tricarbonyl(1,3-cyclohexadiene)ruthenium adsorbed on bare RuO2(110), coverage 0.85 per nm², intact by rev-vdW-DF2 (remark: partly dissociated, with a bond stretched by over 18%) -> shortest bond from adsorbate C to surface O 1.34 Å